| Crystal | Space group | Case | Theory | Remark | WF [eV] |
|---|---|---|---|---|---|
| AuCu3-type UIr3 | - | (111) slab, 6.9-Å-thick slab | DFT-PBEsol | - | 4.36 |
| SrMgPt2Sn | I-4m2 | (100) surface, 4.3 Å film | hybrid DFT (HSE06) | - | 3.08 |
| Sc4Rh2AuCu | R-3m | (10-10) slab, 4.0-Å-thick slab | DFT (r2SCAN) | - | 3.12 |
| ZrSeTe | P21/m | isolated sheet, 1L | optB86b-vdW | - | 5.10 |
| V2CrMn | Fm-3m | (110) slab, 8.1-Å-thick slab | HISS | - | 5.01 |
| CaAg2GaS4 | I-42m | (100) slab, 16.9-Å-thick slab | hybrid DFT (HSE06) | - | 6.69 |
| Sc3BiTe2 | I4/mmm | (110) surface, 11.7 Å film | DFT (r2SCAN) | - | 3.54 |
| Ti3W4 | R-3m | (0001) slab, 12.7-Å-thick slab | hybrid DFT (HSE06) | - | 4.52 |
| Nb5Mo3 | P4/mmm | (110) slab, 6.8-Å-thick slab | DFT-PBEsol | - | 4.63 |
| NpS2 | P4/nmm | (001) surface, 22.4 Å film | DFT-PBEsol | - | 4.44 |
| SrPtZn | Pnma | (010) slab, 4.4-Å-thick slab | AM05 | - | 1.73 |
| TiTaPtAl3 | Amm2 | (110) surface, 8.2 Å film | DFT (r2SCAN) | - | 4.22 |
| Ta2Si | Pnma | (100) surface, 6.7 Å film | HSE12s | - | 3.55 |
| Mo4AlS8 | I-4m2 | (001) slab, 14.5-Å-thick slab | DFT (r2SCAN) | doubtful | 5.23 |
| VNi5 | Cmmm | (100) surface, 5.2 Å film | hybrid DFT (HSE06) | - | 4.58 |
| Au3Cu2 | C2/m | (001) slab, 8.9-Å-thick slab | optB88-vdW | doubtful: the k-mesh, or the interpolation on it, may be too coarse | 5.22 |